DFT results

Q: What does HISS give for an interstitial O2 molecule in amorphous InGaZnO4 (cooled at 270 K/ps) (remark: a learned potential made the glass; not checked against measurements; it may sooner change its charge at most sites; a lower hop is often missed; one hop doesn't show how mobile it is)?
A: The standard deviation σ over sites neighbouring voids of the smallest energy barrier for O2 to reach another site in one jump in the 0 charge state is 1.65 eV.